formula, symmetry, system, theory, remark, result, measured
chromium tetraboride (CrB4), "Immm, orthorhombic", +3% biaxial strain in the (010) plane, GGA-PBEsol, -, "near-Fermi-level density of states (DOS, window half-width ≈ 0.2 eV) 0.121 states/eV per atom; energy difference ΔE with respect to the unstrained lattice 30.21 meV per atom; direction-averaged in-plane stress σip (positive for tension) 21.52 GPa", -
ScTa, "P-3m1, trigonal", on the lattice of TiTa, PBE+D3(BJ)-ATM+SOC, -, "near-Fermi-level density of states (DOS, window half-width ≈ 0.2 eV) 1.038 states/eV per atom; ⟨vF⟩ 2.378 10⁵ m/s", -
GaAlNSb, Pmm2, -, revTPSS, -, "near-Fermi-level density of states (DOS, window half-width ≈ 0.2 eV) 0.298 states/eV per atom; ⟨vF⟩ 7.799 10⁵ m/s", -
Pt3SSe3Te2, "P3m1, trigonal", -, r²SCAN, doubtful, "near-Fermi-level density of states (DOS, window half-width ≈ 0.2 eV) 0.259 states/eV per atom", -
GeSn, "R-3m, rhombohedral", +2% biaxial strain in the (0001) plane, revTPSS, -, "near-Fermi-level density of states (DOS, window half-width ≈ 0.2 eV) 0.186 states/eV per atom; ⟨vF⟩ 5.027 10⁵ m/s; energy difference ΔE with respect to the unstrained lattice 6.313 meV per atom; direction-averaged in-plane stress σip (positive for tension) 1.667 GPa", -
AlTc2, "I4/mmm, tetragonal", "-2.25% uniaxial strain along [001], other dimensions held", optB88-vdW, -, "near-Fermi-level density of states (DOS, window half-width ≈ 0.2 eV) 0.557 states/eV per atom; ⟨vF⟩ 4.428 10⁵ m/s; energy difference ΔE with respect to the unstrained lattice 6.472 meV per atom; uniaxial stress (+ tensile, − compressive) -6.746 GPa", -
fcc titanium, -, -, WC, -, "near-Fermi-level density of states (DOS, window half-width ≈ 0.2 eV) 1.649 states/eV per atom; ⟨vF⟩ 3.563 10⁵ m/s; Hill-averaged shear modulus GH 36.48 GPa; polycrystalline Young's modulus (Hill) 99.13 GPa; elastic stiffness c11 140.0 GPa; elastic stiffness c12 105.4 GPa", "Ti (P63/mmc): shear modulus = 43.8 GPa (293 K, isotropic aggregate), Young's modulus = 110 GPa (annealed)"
MoS6TaW, "P3m1, trigonal", +1.5% biaxial strain in the (0001) plane, r²SCAN+D3(BJ), -, "near-Fermi-level density of states (DOS, window half-width ≈ 0.2 eV) 0.261 states/eV per atom; energy difference ΔE with respect to the unstrained lattice 7.464 meV per atom; direction-averaged in-plane stress σip (positive for tension) 4.216 GPa", -
Ru3PtPdNi, Pmm2, -1% biaxial strain in the (001) plane, GGA-PBE, -, "near-Fermi-level density of states (DOS, window half-width ≈ 0.2 eV) 1.465 states/eV per atom; energy difference ΔE with respect to the unstrained lattice 3.455 meV per atom; direction-averaged in-plane stress σip (positive for tension) -3.977 GPa", -
IrPtSi2, "Pmn21, orthorhombic", -1.5% uniaxial strain along [010], GGA-PBEsol, -, "near-Fermi-level density of states (DOS, window half-width ≈ 0.2 eV) 0.128 states/eV per atom; energy difference ΔE with respect to the unstrained lattice 4.042 meV per atom; uniaxial stress (+ tensile, − compressive) -6.040 GPa", -
TiWRh3Co3, P-4m2, -, GGA-PBE, -, "near-Fermi-level density of states (DOS, window half-width ≈ 0.2 eV) 0.778 states/eV per atom", -
ReS2Se2Sn, "P3m1, trigonal", -, LDA, -, "near-Fermi-level density of states (DOS, window half-width ≈ 0.2 eV) 0.489 states/eV per atom", -